Al3BSb4 in Amm2 was studied in hybrid DFT (HSE06), where its calculated direct band gap equals 0.408 eV.
RbYO2 in P63/mmc was studied in DFT-PBEsol, where its calculated direct band gap equals 3.974 eV.
PbCdSe2 in R3m was studied in rev-vdW-DF2, where its calculated direct band gap equals 1.107 eV.
Cd2SSe in I-42d was studied in evGW0@PBEsol, where its calculated direct band gap equals 1.455 eV.
Within DFT-PBEsol, LiScPtSn in F-43m (+2% biaxial strain in the (001) plane) is found to have a calculated direct band gap of 1.368 eV.
Within HSE12, Cd2BeSeTe2 in P3m1 is found to have a calculated direct band gap of 1.730 eV.
CaY2SnO6 in R3 (+4.5% biaxial strain in the (10-10) plane) was studied in GW (G₀W₀@PBE), where its calculated direct band gap equals 4.885 eV.
CaBiAsO6 in P312 ((11-20) biaxial strain, ε = -0.5%) was studied in WC, where its calculated direct band gap equals 2.021 eV.
Within DD-r²SCANH, YBiSbInO6 in R3 (under 2 GPa) is found to have a calculated direct band gap of 4.863 eV.
Cs2LiTlCl6 in Fm-3m was studied in HISS, where its calculated direct band gap equals 3.421 eV.
rock-salt MgSe in Fm-3m (+1.8% [110]/[001] shear strain) was studied in HSE03, where its calculated direct band gap equals 3.274 eV, its E_strain equals 0.940 meV atom⁻¹ and its stress in shear equals 0.836 GPa. When unstrained MgSe (zincblende, F-43m) is measured, the band gap is 4.0 eV.
MgZn7SSe7 in P3m1 was studied in WC, where its calculated direct band gap equals 1.498 eV.